MACE-MPA-0 (machine-learned potential) gives Bi2CoAlO6 (R3, No. 146) (remark: without LO-TO splitting) a highest-frequency Γ mode without LO–TO splitting of 555 cm-1.